Computed values

gas-phase addition reaction Ir[MeC(NMe)2](CO)2 + SiH2Cl2 → IrH[MeC(NMe)2](SiHCl2)(CO)2, Me-amd: N,N'-dimethylacetamidinate by ωB97M-V//ωB97X-D3(BJ) -> Eckart transmission coefficient for the highest-energy transition state at 100 °C 1, Eckart transmission coefficient for the highest-energy transition state at 200 °C 1, Eckart transmission coefficient for the highest-energy transition state at 300 °C 1, Eckart transmission coefficient for the highest-energy transition state at 400 °C 1
the gas-phase ligand exchange Ni(dmap)2 + Si2H6 → NiH(dmap) + CH3N(CH3)CH2CH(CH3)OSiH2SiH3, dmap: 1-dimethylamino-2-propoxide by ωB97M-V//ωB97X-D3(BJ) -> Eckart tunneling enhancement factor at 100 °C for the highest TS of the reaction on the triplet surface 1, Eckart tunneling enhancement factor at 200 °C for the highest TS of the reaction on the triplet surface 1, Eckart tunneling enhancement factor at 300 °C for the highest TS of the reaction on the triplet surface 1, Eckart tunneling enhancement factor at 400 °C for the highest TS of the reaction on the triplet surface 1
the gas-phase abstraction W(CH3)6 + O → W(CH2)(CH3)5 + OH by ωB97M-V//ωB97X-D3(BJ) (ωB97X-V for some structures) -> Eckart transmission coefficient for the highest-energy transition state at 100 °C 1, Eckart transmission coefficient for the highest-energy transition state at 200 °C 1, Eckart transmission coefficient for the highest-energy transition state at 300 °C 0.99, Eckart transmission coefficient for the highest-energy transition state at 400 °C 0.98
the gas-phase protolysis SiH(CH3)3 + CH3CH2OH → Si(CH3)3(OCH2CH3) + H2 by ωB97M-V//ωB97X-D3(BJ) -> Eckart transmission coefficient for the highest-energy transition state at 100 °C 1.7, Eckart transmission coefficient for the highest-energy transition state at 200 °C 1.4, Eckart transmission coefficient for the highest-energy transition state at 300 °C 1.2, Eckart transmission coefficient for the highest-energy transition state at 400 °C 1.2
gas-phase oxidative addition Ir(EtCp)(CO) + CH3CH2I → Ir(C2H5)(EtCp)I(CO) by ωB97M-V//ωB97X-D3(BJ) -> Eckart-barrier tunneling enhancement factor at the highest saddle point of the singlet route at 100 °C 1, Eckart-barrier tunneling enhancement factor at the highest saddle point of the singlet route at 200 °C 1, Eckart-barrier tunneling enhancement factor at the highest saddle point of the singlet route at 300 °C 1, Eckart-barrier tunneling enhancement factor at the highest saddle point of the singlet route at 400 °C 1
gas-phase protolysis Ir(EtCp)(CO)2 + N2H4 → Ir(NH2NH)(CO)2 + EtCpH, EtCpH: 1-ethylcyclopentadiene by ωB97M-V//ωB97X-D3(BJ) -> Eckart transmission coefficient for the highest-energy transition state at 100 °C 1.1, Eckart transmission coefficient for the highest-energy transition state at 200 °C 1, Eckart transmission coefficient for the highest-energy transition state at 300 °C 1, Eckart transmission coefficient for the highest-energy transition state at 400 °C 1
addition reaction WOF4 + HBr → W(OH)BrF4 in the gas phase by ωB97M-V//ωB97X-D3(BJ) -> Eckart transmission coefficient for the highest-energy transition state at 100 °C 2.2, Eckart transmission coefficient for the highest-energy transition state at 200 °C 1.6, Eckart transmission coefficient for the highest-energy transition state at 300 °C 1.4, Eckart transmission coefficient for the highest-energy transition state at 400 °C 1.3
the gas-phase ligand exchange RhH(CO)4 + Ga(CH3)3 → Rh(CH3)(CO)4 + GaH(CH3)2 by ωB97M-V//ωB97X-D3(BJ) -> Eckart transmission coefficient for the highest-energy transition state at 100 °C 1, Eckart transmission coefficient for the highest-energy transition state at 200 °C 1, Eckart transmission coefficient for the highest-energy transition state at 300 °C 1, Eckart transmission coefficient for the highest-energy transition state at 400 °C 1
gas-phase protolysis Ni(CH2CHCH2)Cp + CH3CH2OH → Ni(CH2CHCH2)(CH3CH2O) + CpH by ωB97M-V//ωB97X-D3(BJ) -> Eckart transmission coefficient for the highest-energy transition state at 100 °C 1, Eckart transmission coefficient for the highest-energy transition state at 200 °C 1, Eckart transmission coefficient for the highest-energy transition state at 300 °C 1, Eckart transmission coefficient for the highest-energy transition state at 400 °C 1
gas-phase silylation Ir(Me-amd)(CO)2 + Si2H6 → Ir(SiH3)(CO)2 + SiH3N(C(CH3)(NCH3))(CH3), Me-amd: N,N'-dimethylacetamidinate by ωB97M-V//ωB97X-D3(BJ) -> Eckart transmission coefficient for the highest-energy transition state at 100 °C 1, Eckart transmission coefficient for the highest-energy transition state at 200 °C 1, Eckart transmission coefficient for the highest-energy transition state at 300 °C 1, Eckart transmission coefficient for the highest-energy transition state at 400 °C 1
gas-phase reaction GeH4 + H2O2 → GeH3OOH + H2 by ωB97M-V//ωB97X-D3(BJ) -> Eckart transmission coefficient for the highest-energy transition state at 100 °C 4.2, Eckart transmission coefficient for the highest-energy transition state at 200 °C 2.2, Eckart transmission coefficient for the highest-energy transition state at 300 °C 1.7, Eckart transmission coefficient for the highest-energy transition state at 400 °C 1.4
gas-phase reaction of RuCl4 with HI giving the oxidative-addition product RuHCl4I by ωB97M-V//ωB97X-D3(BJ) (remark: spin-contaminated) -> Eckart tunneling enhancement factor at 100 °C for the highest TS of the reaction on the triplet surface 1, Eckart tunneling enhancement factor at 200 °C for the highest TS of the reaction on the triplet surface 1, Eckart tunneling enhancement factor at 300 °C for the highest TS of the reaction on the triplet surface 1, Eckart tunneling enhancement factor at 400 °C for the highest TS of the reaction on the triplet surface 1
gas-phase reaction GaFI2 + HI → GaI3 + HF by ωB97M-V//ωB97X-D3(BJ) -> Eckart transmission coefficient for the highest-energy transition state at 100 °C 1, Eckart transmission coefficient for the highest-energy transition state at 200 °C 1, Eckart transmission coefficient for the highest-energy transition state at 300 °C 1, Eckart transmission coefficient for the highest-energy transition state at 400 °C 1
gas-phase reaction TaBr5 + CH3SH → Ta(CH3S)Br4 + HBr by ωB97M-V//ωB97X-D3(BJ) -> Eckart transmission coefficient for the highest-energy transition state at 100 °C 1, Eckart transmission coefficient for the highest-energy transition state at 200 °C 1, Eckart transmission coefficient for the highest-energy transition state at 300 °C 1, Eckart transmission coefficient for the highest-energy transition state at 400 °C 1
the gas-phase ligand exchange Rh(hfac)(CO)2 + AlH(CH3)2 → RhH(CO)2 + Al(hfac)(CH3)2, hfac: hexafluoroacetylacetonate by ωB97M-V//ωB97X-D3(BJ) -> Eckart transmission coefficient for the highest-energy transition state at 100 °C 1, Eckart transmission coefficient for the highest-energy transition state at 200 °C 1, Eckart transmission coefficient for the highest-energy transition state at 300 °C 1, Eckart transmission coefficient for the highest-energy transition state at 400 °C 1
the gas-phase protolysis HfI4 + CH3CH2OH → Hf(CH3CH2O)I3 + HI by ωB97M-V//ωB97X-D3(BJ) -> Eckart transmission coefficient for the highest-energy transition state at 100 °C 1, Eckart transmission coefficient for the highest-energy transition state at 200 °C 1, Eckart transmission coefficient for the highest-energy transition state at 300 °C 1, Eckart transmission coefficient for the highest-energy transition state at 400 °C 1
gas-phase reaction SiHCl2OCH3 + CH3OH → SiHCl(OCH3)2 + HCl by ωB97M-V//ωB97X-D3(BJ) -> Eckart transmission coefficient for the highest-energy transition state at 100 °C 1, Eckart transmission coefficient for the highest-energy transition state at 200 °C 1, Eckart transmission coefficient for the highest-energy transition state at 300 °C 1, Eckart transmission coefficient for the highest-energy transition state at 400 °C 1
gas-phase abstraction MoH2(EtCp)2 + CH3 → MoH2(cyclo[C(CH2CH2)CHCHCHCH])(EtCp) + CH4 by ωB97M-V//ωB97X-D3(BJ) -> Eckart transmission coefficient for the highest-energy transition state at 100 °C 16, Eckart transmission coefficient for the highest-energy transition state at 200 °C 4.8, Eckart transmission coefficient for the highest-energy transition state at 300 °C 2.8, Eckart transmission coefficient for the highest-energy transition state at 400 °C 2.1
gas-phase oxygen transfer Mo(EtCp)2 + N2O → MoO(EtCp)2 + N2 by ωB97M-V//ωB97X-D3(BJ) -> Eckart-barrier tunneling enhancement factor at the highest saddle point of the singlet route at 100 °C 1, Eckart-barrier tunneling enhancement factor at the highest saddle point of the singlet route at 200 °C 1, Eckart-barrier tunneling enhancement factor at the highest saddle point of the singlet route at 300 °C 1, Eckart-barrier tunneling enhancement factor at the highest saddle point of the singlet route at 400 °C 1
gas-phase ligand exchange Rh(MeCp)(chd) + Al(CH3)3 → Rh(CH3)(chd) + Al(MeCp)(CH3)2, chd: 1,3-cyclohexadiene by ωB97M-V//ωB97X-D3(BJ) -> Eckart transmission coefficient for the highest-energy transition state at 100 °C 1, Eckart transmission coefficient for the highest-energy transition state at 200 °C 1, Eckart transmission coefficient for the highest-energy transition state at 300 °C 1, Eckart transmission coefficient for the highest-energy transition state at 400 °C 1
the gas-phase ligand exchange Cu(acac)2 + SiH2I2 → Cu(acac)I + SiH2IOC(CH3)(CHC(CH3)(O)), acac: acetylacetonate by ωB97M-V//ωB97X-D3(BJ) -> Eckart transmission coefficient for the highest-energy transition state at 100 °C 1, Eckart transmission coefficient for the highest-energy transition state at 200 °C 1, Eckart transmission coefficient for the highest-energy transition state at 300 °C 1, Eckart transmission coefficient for the highest-energy transition state at 400 °C 1
exchange reaction GeH4(g) + BCl3(g) → GeH3Cl(g) + BHCl2(g) by ωB97M-V//ωB97X-D3(BJ) -> Eckart transmission coefficient for the highest-energy transition state at 100 °C 1.1, Eckart transmission coefficient for the highest-energy transition state at 200 °C 1, Eckart transmission coefficient for the highest-energy transition state at 300 °C 1, Eckart transmission coefficient for the highest-energy transition state at 400 °C 1
exchange reaction AlH(CH3)2(g) + SiH4(g) → AlH2(CH3)(g) + SiH3CH3(g) by ωB97M-V//ωB97X-D3(BJ) -> Eckart transmission coefficient for the highest-energy transition state at 100 °C 1.1, Eckart transmission coefficient for the highest-energy transition state at 200 °C 1.1, Eckart transmission coefficient for the highest-energy transition state at 300 °C 1, Eckart transmission coefficient for the highest-energy transition state at 400 °C 1
gas-phase reaction W(CH3)6 + HI → W(CH3)5I + CH4 by ωB97M-V//ωB97X-D3(BJ) -> Eckart transmission coefficient for the highest-energy transition state at 100 °C 1, Eckart transmission coefficient for the highest-energy transition state at 200 °C 1, Eckart transmission coefficient for the highest-energy transition state at 300 °C 1, Eckart transmission coefficient for the highest-energy transition state at 400 °C 1